## 4H-SiC (P6<sub>3</sub>mc), iron replacing silicon, 4H polytype, hexagonal silicon site, q = -1, 5 unpaired spins, without phonon-carrier scattering, defect density 1e20 cm⁻³, orientation-averaged
r2SCAN + T-matrix and Boltzmann transport results
remark: this method missed its lab check on dopants that give free carriers; leaves out scattering by the defect's spin or reorientation
lattice thermal conductivity at 300 K (with only the defect's mass change): 283 W/(m K)